- TaNbW₅Mo (R3m, rhombohedral), (0001) plane strained biaxially by +0.8%: r²SCAN (remark: doubtful) density of states within about 0.2 eV of the Fermi level 0.369 states/eV per atom
- Ti₂S₃Se, two-dimensional (2D) nanosheet: GGA-PBE (remark: doubtful) density of states within about 0.2 eV of the Fermi level 0.155 states/eV per atom
- Pd₃Ni₅ (Pm, monoclinic), +2.4% biaxial (001) strain at constant perpendicular cell length: AM05 density of states within about 0.2 eV of the Fermi level 2.068 states/eV per atom, spin polarisation near the Fermi level -81.05 %, largest spin moment on one atom 0.773 μB
- HfZrSnSe₆ (P3m1, trigonal): GGA-PBE density of states within about 0.2 eV of the Fermi level 0.388 states/eV per atom
- δ-WN (P6̄m2, hexagonal), -0.8% uniaxial deformation along [11̄00]: LDA density of states within about 0.2 eV of the Fermi level 0.481 states/eV per atom, mean Fermi velocity 7.409 10⁵ m/s, energy relative to the unstrained cell 1.161 meV/atom, uniaxial stress, positive in tension -4.724 GPa
- NbSnS₄, two-dimensional (2D) nanosheet: GGA-PBE density of states within about 0.2 eV of the Fermi level 0.453 states/eV per atom
- Ta₂ZrN₃ (P6̄2m, hexagonal): GGA-PBE density of states within about 0.2 eV of the Fermi level 0.248 states/eV per atom, shear modulus (Hill average) 163.9 GPa, Young's modulus (Hill average) 411.1 GPa, elastic constant C11 483.9 GPa, elastic constant C12 189.1 GPa, elastic constant C13 136.3 GPa
- KMo₂AgC₂ (P6̄m2, hexagonal): RPBE density of states within about 0.2 eV of the Fermi level 0.655 states/eV per atom
- B₃AlN₂As₂ (P3m1, trigonal): r²SCAN density of states within about 0.2 eV of the Fermi level 0.023 states/eV per atom
- fluorite-type CoSi2 (Fm-3m), +2.4% biaxial strain in the (001) plane: PW91 density of states within about 0.2 eV of the Fermi level 0.362 states/eV per atom, mean Fermi velocity 7.083 10⁵ m/s, energy relative to the unstrained cell 8.491 meV/atom
- PtReSe₂Te₂ (Pm, monoclinic): vdW-DF-cx density of states within about 0.2 eV of the Fermi level 0.555 states/eV per atom
- orthorhombic PtSi (Pnma): r²SCAN density of states within about 0.2 eV of the Fermi level 0.208 states/eV per atom
- alpha-Fe: r²SCAN density of states within about 0.2 eV of the Fermi level 0.749 states/eV per atom, mean Fermi velocity 4.413 10⁵ m/s, spin polarisation near the Fermi level -67.59 %, shear modulus (Hill average) 65.03 GPa, Young's modulus (Hill average) 174.0 GPa, elastic constant C11 226.0 GPa; vs experimental value: shear modulus 82 GPa (α bcc), Young's modulus 200 GPa (bcc, average), C11 237 GPa (α, bcc, single crystal, 298 K)
- Mo (Im-3m), +1.5% biaxial strain in the (001) plane, other dimensions held: PW91 density of states within about 0.2 eV of the Fermi level 0.645 states/eV per atom, mean Fermi velocity 7.624 10⁵ m/s
- Co₂ZrSi₂ (I4/mmm, tetragonal), -0.75% uniaxial deformation along [110]: WC density of states within about 0.2 eV of the Fermi level 0.491 states/eV per atom
- LiNiSi₂ (Cmcm, orthorhombic): LDA density of states within about 0.2 eV of the Fermi level 0.347 states/eV per atom
- ZrWTe₈ (P422, tetragonal): optB86b-vdW density of states within about 0.2 eV of the Fermi level 0.276 states/eV per atom
- TiVO4 (Cmmm), on the lattice of TiNbO4: GGA-PBE density of states within about 0.2 eV of the Fermi level 0.519 states/eV per atom, spin polarisation near the Fermi level 99.98 %, largest spin moment on one atom 0.833 μB
- Si₄CGe₃ (Amm2, orthorhombic), +1% uniaxial deformation along [010]: rSCAN density of states within about 0.2 eV of the Fermi level 0.090 states/eV per atom
- HfTiN₂ (P3̄m1, trigonal), constrained to the HfMoN₂ lattice: GGA-PBEsol density of states within about 0.2 eV of the Fermi level 0.532 states/eV per atom, mean Fermi velocity 4.242 10⁵ m/s
- TiSn2 (I4/mcm): GGA-PBE density of states within about 0.2 eV of the Fermi level 0.783 states/eV per atom
- CeTi2Ga2Sb (P4mm): GGA-PBEsol density of states within about 0.2 eV of the Fermi level 1.658 states/eV per atom, spin polarisation near the Fermi level 44.09 %, largest spin moment on one atom 0.629 μB
- TaSiC₂ (P3m1, trigonal): GGA-PBEsol density of states within about 0.2 eV of the Fermi level 0.489 states/eV per atom, mean Fermi velocity 3.328 10⁵ m/s, Drude plasma energy (mean over directions) 3.859 eV, Drude plasma energy (in the basal plane) 3.751 eV, Drude plasma energy (along c) 4.068 eV, resistivity times mean free path, ρλ (mean over directions) 13.44 10⁻¹⁶ Ω m²
- Mo₂GaC MAX phase (P6₃/mmc, hexagonal), -2.4% uniaxial deformation along [11̄00]: BLYP density of states within about 0.2 eV of the Fermi level 0.552 states/eV per atom
- AgNiCu2Al4 (Pmmm): r²SCAN density of states within about 0.2 eV of the Fermi level 0.198 states/eV per atom
- Cu3Au-type NaPb₃: GGA-PBEsol (remark: doubtful) density of states within about 0.2 eV of the Fermi level 0.505 states/eV per atom, mean Fermi velocity 5.997 10⁵ m/s
- SnMoS₂Se₂ (P3m1, trigonal): r2SCAN+rVV10 density of states within about 0.2 eV of the Fermi level 0.194 states/eV per atom
- TaNbAsP (Imm2, orthorhombic), +1.5% biaxial (001) strain at constant perpendicular cell length: GGA-PBEsol (remark: doubtful: the average over energy may be far from the value at the Fermi level itself, and can even change the other way) density of states within about 0.2 eV of the Fermi level 0.176 states/eV per atom
- RhCu (Cmmm, orthorhombic), at 12 GPa: WC density of states within about 0.2 eV of the Fermi level 1.190 states/eV per atom, mean Fermi velocity 3.626 10⁵ m/s
- Sn₃SiGe₄ (P3m1, trigonal), (0001) plane strained biaxially by +1%: PBE+D3+SOC density of states within about 0.2 eV of the Fermi level 0.082 states/eV per atom
- CuO (P4/nmm, tetragonal): rev-vdW-DF2 density of states within about 0.2 eV of the Fermi level 0.491 states/eV per atom, mean Fermi velocity 4.840 10⁵ m/s
- ZrSnTe4 (P-3m1): PBE+D3(BJ) density of states within about 0.2 eV of the Fermi level 0.365 states/eV per atom